Within HSE06 on r2SCAN+rVV10 geometries, a vacuum-separated Hf0.5Zr0.5O2 (101) slab containing 8 cation planes and constructed from the non-centrosymmetric orthorhombic structure (space group Pca2_1) (polar axis c, Hf and Zr in alternate planes, with 1 × (O²⁻ added on the positive face and O²⁻ taken off on the negative face) per 37 Å² cell) (remark: not checked against measurements; it may have no barrier to the lower form; only metastable) is found to have a vacuum level of the positively polarized surface relative to the negatively polarized surface of 2.67 eV and a change in ionization potential relative to the bare film (from the bulk VBM, averaged over both surfaces) of -0.39 eV.
gaseous TeH(OSiMe3) (name: hydrido(trimethylsiloxo)tellurium) was studied in r2SCAN-D4//ωB97X-D3(BJ) (remark: not checked against measurements), where its IP_vert equals 8.17 eV, its AIE equals 7.83 eV, its adiabatic electron affinity equals 1.22 eV and its VDE (anion) equals 2.36 eV.
Within r2SCAN+rVV10, the reaction Si-H + H2 → Si-H + H2 of one molecule with one Si-H bond in hydrogenated amorphous silicon, with 10% H (modelled as H12Si108) (at one 1.5 Å bond picked as typical, with the attacked Si bonded to H at 1.50, Si at 2.33, Si at 2.35 and Si at 2.48 Å, and the leaving H to 1 Si, in the product) (remark: a learned potential made the glass) is found to have an interatomic distance from the attacked Si center to the attacking H of the reacting molecule of 1.50 Å.
the gas-phase bond fission of TaHCl4 yielding TaHCl3 + Cl was studied in r2SCAN-D4//ωB97X-D3(BJ) (remark: not checked against measurements), where its dissociation energy at 0 K equals 4.12 eV.
Within r2SCAN+rVV10, polar orthorhombic (Pca21) Hf0.5Zr0.5O2 with Gd on 6.25% of the cation sites, Ce on 3.12% of the cation sites and compensating vacancies on 1.56% of the O sites (stress-free, one quasi-random Zr15Hf14Gd2CeO63 cell, lowest unconstrained path found for polarization reversal in 32 formula units) (remark: 4f levels left out) is found to have a saddle-point volume per cation site of 34.22 Å3 and a theoretical band-gap energy (at the transition state) of 2.18 eV.
a two-atom system of uncharged Sr and Y in free space (lowest electronic state found, unrestricted calculation) was studied in scalar-relativistic r2SCAN, where its expectation value of S² at a separation of 0.3 Å equals 3.76, its expectation value of S² at a separation of 0.35 Å equals 0.76, its expectation value of S² at a separation of 0.4 Å equals 0.76, its expectation value of S² at a separation of 0.45 Å equals 0.75, its expectation value of S² at a separation of 0.5 Å equals 3.75 and its expectation value of S² at a separation of 0.6 Å equals 3.75.
CH3CC on the (10-11) surface of ruthenium was studied in RPBE//rev-vdW-DF2 (remark: the same calculation in rev-vdW-DF2 missed its lab check), where its E_f (vs. CH4(g), H2(g)) equals 2.80 eV.
HfCp2Me2 adsorbed on Si0.5Ge0.5(100)-(2×1), with one H on each dimer atom (molecular adsorption, coverage 0.82 nm⁻²) was studied in HSE06-D3//r2SCAN+rVV10 (remark: not checked against measurements; one random arrangement of the alloy), where its adsorption energy (negative if bound) equals -0.73 eV.
Within LAK on r2SCAN geometries, a metal with a share of the trapped electrons at interstitial H (charge -1; with two electrons trapped on metals) in a-InGaZnO4 (cooling rate 270 K/ps) (remark: such values missed their lab check; a learned potential made the glass; most sites may ionize in a larger cell; some sites include a lasting rearrangement of the glass; most sites are probably less stable than at charge +1) is found to have a mean absolute ⁶⁷Zn quadrupolar coupling constant C_Q over 7 sites where that atom is Zn of 21.3 MHz, a lower end of the range of ⁶⁷Zn C_Q magnitudes across 7 sites occupied by zinc of 9.4 MHz, a greatest magnitude of C_Q = e²qQ/h for ⁶⁷Zn among 7 sites where the species is Zn of 29.3 MHz and a ⁶⁷Zn C_Q magnitude std. dev. (1σ, 7 Zn sites) of 6.6 MHz.
tetragonal WSi2 (I4/mmm) was studied in RPBE (remark: not checked against measurements), where its ballistic conductance per unit area across the (001) plane equals 0.145 ×10¹⁵ S/m², its ballistic conductance per unit area across the (100) plane equals 0.133 ×10¹⁵ S/m², its ballistic conductance per unit area across the (110) plane equals 0.135 ×10¹⁵ S/m², its ballistic conductance per unit area across the (101) plane equals 0.152 ×10¹⁵ S/m², its ballistic conductance per unit area across the (111) plane equals 0.145 ×10¹⁵ S/m² and its ballistic conductance per area, mean over all planes equals 0.153 ×10¹⁵ S/m².
Within DFT-r2SCAN, oxygen vacancy in amorphous In–Zn–O (In:Zn = 1:3) (avg. over O positions bonded to 3 Zn) (remark: a learned potential made the glass; not checked against measurements) is found to have a relative site energy versus the average O site (q = +2) of -0.11 eV.
Within PBEsol ΔSCF on HSE06 geometries, a Si atom (bonded to 4 O at 1.59 to 1.63 Å; 6.2 Å into the amorphous SiO2 from the interface) in a stack of amorphous SiO2 on amorphous InGaZnO4 (model 2) (remark: atoms' shifts narrowly missed their lab check; one small model of the interface; the frozen core made Si's shifts 12% too large in test molecules) is found to have a Si 2p XPS peak shift towards higher binding energy from the average position inside the amorphous SiO2 of -0.27 eV, an initial-state Si 2p core-level shift with respect to the average line position inside the a-SiO2 of -0.31 eV and a core-hole screening contribution to the Si 2p shift with respect to the average line in the interior of the amorphous SiO2 of 0.04 eV.
A nitrogen antisite on the oxygen site in Si2N2O (Cmc2_1) (charge 0, spin 1/2, about Cs symmetry, nucleus: Si with 1 O at 1.62 Å and 3 N at 1.72 to 1.73 Å, 3.87 Å from the atom with the most spin, mean of 2 alike) was studied in PBEsol on HSE06 geometries (remark: the isotropic part lacks core polarization), where its isotropic ²⁹Si hyperfine parameter A_iso equals 1.66 MHz and its axial component b of the ²⁹Si hyperfine tensor (A∥ = a + 2b) equals -0.31 MHz.
Within transition-state theory on optB88-vdW//r2SCAN+rVV10, (1-ethyl-1,4-cyclohexadiene)(ethylbenzene)ruthenium adsorbed on a full inhibitor layer of ethanol (bound by EtOH → C2H5O* + ½ H2; 6.7 per nm²) on bare TiN(100) (1.78 nm² cell) (remark: not checked against measurements; its electronic state is in doubt; with estimated vibrations) is found to have a log10 of the rate coefficient for molecular desorption in s⁻¹ at 150 °C of 10.8 and a log10 of the rate coefficient for molecular desorption in s⁻¹ at 250 °C of 12.4.
C adatom on free-standing monolayer phosphorene was studied in DFT-HSE06 (remark: the same atoms are lower as another defect; not checked against measurements), where its binding energy of the free neutral atom to the sheet (positive if bound) equals 4.53 eV.
The etch step (*Si)2(*SiF)SiF + H2O(g) → (*Si)2SiF(OH) + *SiHF (H2O breaking the Si-Si dimer bond) on Si(100)-(2×1), with one F on each dimer atom (1.18 nm² cell) was studied in HSE06-D3(BJ)//r2SCAN+rVV10 with a ωB97M-V cluster correction (remark: not checked against measurements), where its reactant adsorption energy (negative if bound) equals -0.47 eV and its E(product) − E(separated reactants) equals -1.34 eV.
Within optB88-vdW//rev-vdW-DF2, Si-terminated CoSi2(111) slab with adsorbed cyclo[CH(CH2CH3)CH2CH2CH2CH2] (remark: the same calculation in rev-vdW-DF2 missed its lab check) is found to have an adsorption energy E_ads (negative = bound) of -0.67 eV and an E_f (vs. CH4(g), H2(g)) of 3.98 eV.
Within DFT-r2SCAN, an In atom (neighbours O at 2.09, 2.16, 2.19 and 2.32 Å; nearest metal Zn at 3.16 Å; 2.14 Å from the defect) with the most spin in its sphere at an O vacancy (charge +1; the missing O was bonded to 1 In and 3 Zn; nearest metals In at 2.1 Å, Zn at 2.2 Å, Zn at 2.5 Å, Zn at 2.7 Å and Zn at 3.3 Å) in amorphous indium gallium zinc oxide with an atomic ratio of In:Ga:Zn = 3:1:1 (remark: not checked against measurements; a learned potential made the glass; it may ionize in a larger cell; this method's Ga and In couplings were 30 to 70% too small in two measured radicals; the isotropic part lacks core polarization; this form is never the stable one in HSE06) is found to have an isotropic hyperfine interaction with the indium-115 nucleus of 3766 MHz, a ¹¹⁵In A-tensor principal value (smallest by absolute value) of 3718 MHz, an intermediate-magnitude principal value of the ¹¹⁵In hyperfine tensor of 3724 MHz and a ¹¹⁵In hyperfine interaction along the principal axis of strongest coupling of 3857 MHz.
B2 AlSc (single-crystalline, (001) top surface, in-plane current with I ⟂ [100], specularity parameter p = 0 at all surfaces) was studied in r2SCAN + a Boltzmann size-effect model (remark: not checked against measurements; its bulk resistivity comes from a calculation that missed its lab check), where its resistivity at 295 K for a film thickness of 5 nm equals 30.7 uOhm cm, its resistivity at 295 K for a film thickness of 10 nm equals 23.0 uOhm cm and its resistivity at 295 K for a film thickness of 20 nm equals 18.7 uOhm cm.
Within LAK on r2SCAN geometries, an O atom (bonded to 3 In; to 4 In without the defect; 3.50 Å from the defect) at an O vacancy (charge +2; the missing O was bonded to 2 In and 1 Ga; nearest metals In at 2.4 Å, In at 2.5 Å, Ga at 3.0 Å, In at 3.2 Å and Ga at 3.4 Å) in a-InGaO (In:Ga = 3:1) (remark: such values missed their lab check; a learned potential made the glass) is found to have an oxygen-17 quadrupolar coupling C_Q of 2.54 MHz.
substitutional Au on the Zr site in amorphous Zr61Ni39 (mean value over the sites sampled) was studied in PBEsol on r2SCAN geometries (remark: not checked against measurements; a learned potential made the glass; only 2 sites gave a value), where its substitutional defect formation energy (bulk Au and bulk Zr reservoirs) equals -0.30 eV.
Within transition-state theory on HSE06-D3(BJ)//r2SCAN+rVV10 (no better than guessing on published processes), the initial uptake of Si2H6 with no inhibitor on bare Si(100), with buckled dimers (p(2×2)) versus amorphous SiO2 with 4.1 OH per nm² (precursor at 10 Pa) (remark: r2SCAN+rVV10 missed its lab check on sticking probabilities; first steps on ideal surfaces, not a film's selectivity; one patch of a glass that a learned potential made; the limits are for a further step that takes 1 s or no time; the slab has a lower form; this approach missed its lab check on selectivity) is found to have a lower bound on log10 of the ratio of the uptake rate on bare Si to that on SiO2 at 500 °C of 8.8, a lower bound on log10 of the ratio of the uptake rate on bare Si to that on SiO2 at 600 °C of 7.2, an upper limit of log10 selectivity (ratio of uptake rates) for bare Si over SiO2 at 500 °C of 10.2 and an upper limit of log10 selectivity (ratio of uptake rates) for bare Si over SiO2 at 600 °C of 9.1.
Within transition-state theory with Eckart tunneling on ωB97M-V//ωB97X-D3(BJ), the oxidative addition reaction Ru(CH2CHCH2)2 + H2 → RuH2(CH2CHCH2)2 in the gas phase (remark: this method missed its lab check on rates; in ωB97M-V at 300 °C it's limited by collisions, so only an upper bound; overstated, as the saddle lies below the reactants; may be far slower at low pressure) is found to have a log10 k_HPL at 100 °C (k in cm³/molecule/s) of -8.8, a log10 k_HPL at 200 °C (k in cm³/molecule/s) of -8.8, a log10 k_HPL at 300 °C (k in cm³/molecule/s) of -8.7 and a log10 k_HPL at 400 °C (k in cm³/molecule/s) of -8.7.
gaseous Hf(OiPr)4⁺ (doublet, cation of: tetraisopropoxohafnium) was studied in ωB97X-D3(BJ), where its center-to-ligand d_min(Hf–O) equals 1.889 Å, its largest Hf–O separation between centre and ligand equals 2.193 Å, its smallest oxygen–hafnium–oxygen angle equals 103 deg and its widest O–Hf–O angle equals 114 deg.
An O atom (bonded to 2 Si at 1.62 to 1.63 Å with an angle of 139°; 3.2 Å from the defect's centre; 3.5 Å into the amorphous SiO2 from the interface) at interstitial C (charge -1; spin moment 1 μB; 4.5 Å into the amorphous SiO2 from the interface) in a stack of SiO2 on 4H-SiC(11-20) was studied in DFT-HSE06 (remark: one small model of the interface), where its ground-state intrinsic atomic orbital charge q_IAO of O equals -0.92 e.
Within transition-state theory on optB88-vdW//r2SCAN+rVV10 (no better than guessing on published processes), the initial uptake of HfCl4 after the inhibitor pyridine (100 Pa; a full layer wherever it stays) on Cu(111) (bare) vs. AlN(0001) (top Al atoms: 75% NH2, 25% NH3) (precursor pressure of 10 Pa) (remark: r2SCAN+rVV10 missed its lab check on sticking probabilities; first steps on ideal surfaces, not a film's selectivity; the limits are for a further step that takes 1 s or no time; this approach missed its lab check on selectivity; uptake on Cu(111) is rough) is found to have a lower bound on the orders of magnitude by which uptake is faster on Cu(111) than on AlN at 150 °C of -8.0, a lower bound on the orders of magnitude by which uptake is faster on Cu(111) than on AlN at 250 °C of -9.3, a lower bound on the orders of magnitude by which uptake is faster on Cu(111) than on AlN at 350 °C of -9.6, an upper bound on log10 of the uptake-rate ratio, Cu(111) to AlN, at 150 °C of 0.0, an upper bound on log10 of the uptake-rate ratio, Cu(111) to AlN, at 250 °C of 0.3 and an upper bound on log10 of the uptake-rate ratio, Cu(111) to AlN, at 350 °C of 0.9.
Within a collision-limit estimate on CCSD(T)//PBE0-D3(BJ), the gas-phase reaction GeCl3(OtBu) → GeCl3 + OtBu (remark: not checked against measurements) is found to have a log10(k∞,max/s⁻¹) at 200 °C of -21.8, a log10(k∞,max/s⁻¹) at 300 °C of -14.6 and a log10(k∞,max/s⁻¹) at 400 °C of -9.5.
Within DFT-PBEsol, B-doped wurtzite GaN with B on 25% of cation sites (single-domain, fully relaxed Ga36B12N48 supercell, one special quasi-random structure) (remark: not checked against measurements) is found to have an e33 piezoelectric coefficient of 0.07 C m⁻², an e31 piezoelectric coefficient of -0.43 C m⁻², an e15 piezoelectric coefficient of -0.21 C m⁻² and an e31,eff of a substrate-clamped thin film of -0.45 C m⁻².
Within DFT-HSE06, complex of one oxygen vacancy and 2 fluorine atoms near the a-HfO2/a-In3GaZn2O8 interface (a-HfO2 side of interface 1, d = 0.1 Å) (remark: one site in one model) is found to have a total spin magnetisation in charge state +1 of 1 Bohr magnetons and a Hirshfeld spin on the main spin-bearing atom, O, q = +1 of 0.82 Bohr magnetons.
Within r2SCAN ΔSCF on r2SCAN+rVV10 geometries, an O atom (in H2HfO2; bonded to H and Hf, and to Hf of the surface) of the adsorbed product of the step O-H* + O-Hf(OH)3* → (O)2Hf(OH)2* + H2O (earlier: HfCl4 binds at O-H and loses Cl as HCl, then H2O replaces the grafted group's Cl with OH, releasing HCl (three times)) on hydroxylated (-111) surface of monoclinic HfO2 with 2.3 terminal and 2.3 bridging OH groups per nm² (surface concentration Γ = 0.76 nm⁻²) (remark: its lab check passed, but had no case like this; the product may have lower forms) is found to have an O 1s core-electron binding energy (CEBE) from the adsorbate-free substrate's vacuum level on a scale anchored to one measured line of 537.34 eV, an oxygen 1s core-electron binding energy shift (ΔCEBE) from the same level in the substrate of 2.14 eV, an O 1s core-level shift excluding final-state screening, relative to the same line of the substrate of 1.06 eV and a final-state term of ΔE_B(O 1s) relative to the substrate peak of 1.08 eV.
the reactant complex of the gas-phase reaction Mo(cyclo[CH2CHCHCHCHCHCH])(CO)2 + SiH3OH → MoH(cyclo[CH2CHCHCHCHCHCH])(OSiH3)(CO)2 (singlet; second reactant: a molecular model of a lone silanol, in its smallest model; surface modeled: silica) was studied in ωB97X-D3(BJ), where its r_H–O (bond cleaved in the reaction) equals 0.96 Å, its Mayer bond order for the hydrogen–oxygen bond that undergoes cleavage in the reaction equals 0.94, its r_Mo–H (bond formed during the reaction) equals 3.75 Å, its Mayer bond index of the Mo-H bond that the reaction creates equals 0.00, its r_Mo–O (bond formed during the reaction) equals 3.48 Å and its Mayer bond index of the Mo-O bond that the reaction creates equals 0.00.
Within r2SCAN+rVV10, a shorted capacitor of wurtzite Al0.67Sc0.33N (0001) on Ti-ended TiN(111) and under Ru(0001) (8 cation planes thick, ordered alloy with zigzag chains of the rarer cation, rock-salt TiN and hcp Ru strained to fit the film, abrupt single-domain model, polarized toward the top interface) (remark: not checked against measurements; the bottom electrode is strained by up to 5.6%) is found to have an out-of-plane electric field in the film (negative when opposite to the polarization) of 5.4 MV/cm.